Computed values

According to r²SCAN, ZrCoSi₃ in Cmmm, no. 65 has an electrons per atom (filled shells, Zr 4d) of 3.2, a band centre from the Fermi level (filled shells, Zr 4d) of -2.75 eV, an electrons per atom (filled shells, Co 3d) of 8.1, a band centre from the Fermi level (filled shells, Co 3d) of -2.27 eV, an electrons per atom (filled shells, Si 3p) of 2.8 and a band centre from the Fermi level (filled shells, Si 3p) of -4.22 eV.

According to r²SCAN, SmGdO2Cl2 in P4mm has a net moment without the 4f moments of Sm of 0.00 μB per formula unit.

At the r²SCAN level, Sr₂CaGa in P4/mmm, no. 123 shows a unscreened plasma energy of free electrons of 3.37 eV, a least unscreened plasma energy over polarisations of 3.27 eV, a lowest plasmon of 9.39 eV, a plasmonic quality −ε1/ε2 at 633 nm of 1.6, a sunlight absorbed by an opaque piece of 31 % and a daylight through a 10 nm film of 59 %.

At the r²SCAN level, Mg₃Ag₄In₂Ga₂ in P3̄m1, no. 164 shows an interband ε2 (0.5 eV) of 104, an interband ε2 (0.75 eV) of 63, an interband ε2 (1 eV) of 45, an interband ε2 (1.25 eV) of 30, an interband ε2 (1.5 eV) of 18 and an interband ε2 (2 eV) of 14.